Simulation summary

BLYP predicts that Fe2CoMn3 (P2/m) (at 12 GPa) has a calculated bandgap of 0.00 eV.